Simulation summary

PBEsol run on vanadium cobalt nickel silicide VCoNiSi6 (I4mm) finished: N(E) within ~0.2 eV of E_F = 0.318 states/eV per atom
PBE run on Pt4AlTlP3I3 (P3m1), -1.5% uniaxial strain along [0001] finished: calculated band gap = 0.00 eV
PET-OMat-S (machine-learned potential) run on intermetallic Pt3Au5 (P4mm) finished: volume = 17.0 Å^3/atom
PBE run on Ag6InAu (P4/mmm) finished: N(E) within ~0.2 eV of E_F = 0.269 states/eV per atom
PBE run on intermetallic Fe2CoPd (P4/mmm), (001) biaxial strain, ε_∥ = -3.6%, ε_⊥ = 0 finished: average nearest-neighbor distance = 2.465 angstrom, shortest Fe–neighbor distance in the first coordination shell = 2.408 angstrom, longest Fe bond length in the first coordination shell = 3.036 angstrom
GFN1-xTB (tight binding) run on Ga5AlN6 (Cm) finished: volume = 12.9 Å^3/atom
PBE run on TmCr4C4 (P42/n) finished: unit cell dimension a = 6.927 angstrom, cell parameter along the c axis = 3.807 angstrom
PET-OMat-S (machine-learned potential) run on AlBi2FeO6 (C2/m) (remark: without LO-TO splitting) finished: highest optical phonon frequency at Γ = 691 1/cm